Formula & Space group & Method & Computed band gap E_g [eV] \\
\hline
Sc₂SiI & P6₃/mmc & r²SCAN & 0.0 \\